DFT results

phonons alone in PBEsol, at 300 K, with spin-orbit coupling run on zirconium silicon telluride (ZrSiTe) [P4/nmm, no. 129] finished: electron-phonon resistivity at 300 K (SOC included) = 28.46 micro-ohm cm, electron mean free path at 300 K including spin-orbit coupling = 30.8 nm
Boltzmann transport at a constant relaxation time (r2SCAN's bands fitted to HSE06's, with spin-orbit coupling) run on Ga₂SiTe [I-42d, no. 122], temperature: 600, bands: hse06, doping: 19 finished: n-type Seebeck coefficient S (10¹⁹ cm⁻³, 600 K, CRTA) = -434 μV K⁻¹, conductivity effective mass m*c for 10¹⁹ cm⁻³ n-type doping at 600 K = 0.30 m0, complexity factor at 600 K under 10¹⁹ cm⁻³ electron doping = 10.9, maximum n-type power factor at 600 K (τ = 10 fs) = 73.1 μW/(cm K²), best-axis power factor S²σ at optimal electron doping at 600 K for a relaxation time of 10 fs = 79.3 μW/(cm K²), n-type power factor anisotropy at 600 K (best-axis peak over worst-axis value at the same doping) = 1.3
r2SCAN meta-GGA run on ScZnAl2 [P4/mmm], (212) surface finished: workfunction = 4.04 eV
r2SCAN+rVV10 run on Sc₃MgAu₄ [R-3m, no. 166] finished: density = 10.51 g cm⁻³, decomposition energy ΔEd (compound minus competing phases) = -4 meV per atom, atomization energy per atom = 4.50 eV atom⁻¹, density of states at the Fermi energy = 0.47 per eV per atom
r2SCAN meta-GGA run on Ba₂CaGe₂N₂ (110) surface [P2₁/m, no. 11] finished: workfunction = 1.90 eV
Meep, on r2SCAN run on La2Zn5Pb [Cmcm] finished: 365 nm extinction ratio as a wire-grid polarizer = 27.2 dB, WGP transmission T (λ = 365 nm) = 67 %
r2SCAN, harmonic run on antiperovskite Mg3AsN [Pm-3m] finished: lowest zone-centre optical mode frequency calculated with r2SCAN (negative if imaginary) = 141 1/cm, frequency of the top phonon branch at Γ at the r2SCAN level, ignoring LO-TO splitting = 560 1/cm, minimum r2SCAN phonon frequency at cell-doubling zone-boundary points (negative if imaginary) = -49 1/cm, max. imag. phonon freq. (r2SCAN, listed as negative, 0 if none) = -49 1/cm, maximum phonon frequency (r2SCAN) = 630 1/cm
r2SCAN meta-GGA run on Th₂Mo₂C₃ [C2/m, no. 12] finished: magnetic moment per atom = 0.00 μB/atom
r2SCAN+rVV10 run on La₃InTe₆ (110) surface [Cmc2₁, no. 36] finished: E_vac − E_VBM = 4.76 eV
G0W0 from r2SCAN (with r2SCAN's spin-orbit coupling added) run on Cd₄Te₃Se [I-42m, no. 121] finished: computed lowest direct energy gap at the G0W0 level including spin–orbit interaction = 1.46 eV, computed G₀W₀+SOC gap difference Eg(direct) − Eg(fundamental) = 0.00 eV
AMSET without the carriers' screening of phonons (r2SCAN's bands fitted to HSE06's, with spin-orbit coupling) run on Cd5TeS4 [I-4m2] finished: relative contribution of polar optical phonons to electron scattering in the pure crystal at 600 K = 97 %, n-type power factor anisotropy at 600 K (AMSET, best-axis peak over worst-axis value at the same doping) = 1.1, n-type PF_max at 600 K (AMSET, best axis) = 3.6 μW/(cm K²), AMSET n-type conductivity at 600 K for n = 10¹⁹ cm⁻³ = 126 S/cm, AMSET-calculated mobility at 600 K for an electron concentration of 10¹⁹ cm⁻³ = 79 cm²/(V s)
r2SCAN meta-GGA run on In₄Se₃S [P6₃mc, no. 186] finished: density = 5.04 g cm⁻³, decomposition energy ΔEd (compound minus competing phases) = 5 meV per atom, atomization energy per atom = 3.20 eV atom⁻¹
r2SCAN+rVV10 run on Zn₂Ge₂As₃P [C2, no. 5] finished: E_form = -0.23 eV atom⁻¹
r2SCAN meta-GGA run on Sc₂Co₂Al (013) surface [Immm, no. 71] finished: workfunction = 3.60 eV
a photodiode's simulation (drift-diffusion, with HSE06's gap and AMSET on r2SCAN's bands) run on diberyllium carbide (Be₂C) [Fm-3m, no. 225] finished: bandwidth × quantum efficiency = 0.00 GHz, quantum efficiency η at λ = 670 nm = 0.00 %
G0W0 from r2SCAN run on Ta₂Pd [Fmmm, no. 69] finished: G0W0 electron lifetime at 2 eV = 7.8 fs, G0W0 electron inelastic mean free path at 2 eV = 5.0 nm, G0W0 electron inelastic mean free path at 5 eV = 0.9 nm, G0W0 hole lifetime at 2 eV = 5.5 fs, hot-hole inelastic mean free path λh at 2 eV from one-shot GW = 1.7 nm
r2SCAN meta-GGA run on TbZrPt₆ [P4/mmm, no. 123] finished: compression modulus = 211 GPa
Meep, on r2SCAN+U with the gap of HSE06 run on Rb17Fe5O16 [Cm] finished: 248 nm extinction ratio as a wire-grid polarizer = 11.6 dB, WGP transmission T (λ = 248 nm) = 64 %
r2SCAN meta-GGA run on CdGaSbTe (01-15) surface [R3m, no. 160] (remark: may be polar) finished: surface energy γ = 0.48 J/m²
r2SCAN, harmonic run on Co₄GaGe₃ [R3, no. 146] finished: maximum phonon frequency (r2SCAN) = 310 1/cm, minimum r2SCAN phonon frequency at cell-doubling zone-boundary points (negative if imaginary) = 102 1/cm, ratio of the frequencies just above and just below the lowest phonon gap in r2SCAN (1 for a gapless spectrum) = 1.04, harmonic vibrational heat capacity per unit volume at 298 K calculated with r2SCAN = 3.116 MJ/(m³·K)
r2SCAN meta-GGA run on cubic zirconium mononitride finished: shear modulus μ = 156.7 GPa, elastic modulus (E) = 392 GPa; vs measured: shear modulus = 153 GPa (rock salt, average shear modulus), Young's modulus = 500 GPa (cubic)
r2SCAN meta-GGA run on Y₂FeCrO₆ [P2₁/c, no. 14], temperature: 300 (remark: without scattering by spins) finished: maximum directional lattice thermal conductivity at 300 K from the Boltzmann transport equation with r2SCAN = 6.83 W/mK, isotropic average of the lattice thermal conductivity tensor at 300 K without isotopic disorder (phonon Boltzmann equation, r2SCAN meta-GGA) = 6.57 W/mK, κ_lat along the a axis at 300 K from the phonon Boltzmann equation in r2SCAN = 6.26 W/mK, phonon thermal conductivity along b at 300 K from r²SCAN Boltzmann transport calculations = 6.83 W/mK, phonon thermal conductivity along the c axis at 300 K from r2SCAN Boltzmann transport calculations = 6.60 W/mK
r2SCAN+rVV10 with the gap of HSE06, with independent particles run on Pb₄La₂O₇ [P-1, no. 2] finished: film extinction coefficient at 633 nm = 0.00, Re(ñ) of the film at 633 nm = 2.36
r2SCAN meta-GGA run on CaRhO₄ [Pbcn, no. 60] finished: largest atomic magnetic moment = 1.08 μB, net magnetization = 0.43 T
r2SCAN, harmonic run on V₈O [P4₂/mnm, no. 136] finished: maximum phonon frequency (r2SCAN) = 691 1/cm, minimum r2SCAN phonon frequency at cell-doubling zone-boundary points (negative if imaginary) = 58 1/cm, ratio of the frequencies just above and just below the lowest phonon gap in r2SCAN (1 for a gapless spectrum) = 1.11, harmonic vibrational heat capacity per unit volume at 298 K calculated with r2SCAN = 2.889 MJ/(m³·K)
DFT-LDA run on V₂Co₃Ga₃ [Immm, no. 71] finished: E_form = -0.35 eV atom⁻¹
r2SCAN meta-GGA run on AlThSbO₆ [P312, no. 149] finished: maximum directional lattice thermal conductivity at 300 K from the Boltzmann transport equation with r2SCAN = 11.39 W/mK
r2SCAN, for the best-conducting or the mean polarisation run on NiZr₂N₂ [I4/mmm, no. 139] (remark: above a zero of ε1 at 1.77 eV that is too damped to count) finished: ħω_p of the lowest plasmon (most conductive polarisation or polarisation average) = 16.08 eV
r2SCAN meta-GGA run on Li₅Ca₃Zn₂ [P4/mbm, no. 127] finished: cell volume per atom = 24.5 Å³ per atom
r2SCAN+rVV10 run on ErGeH [Cmcm, no. 63] (remark: 4f moments left out) finished: magnetic moment per atom = 0.00 μB/atom
r2SCAN meta-GGA run on stannite Cu₂HgGeTe₄ finished: Λ at κ_cum/κL = 0.5 (r2SCAN phonon BTE, 300 K) = 91.4 nm, 4-phonon to total scattering rate ratio for heat-carrying modes (phonon BTE, r2SCAN, 300 K) = 19.9 %
r2SCAN meta-GGA run on In₂VO₅ (101) surface [Pnma, no. 62] finished: surface energy γ = 0.84 J/m²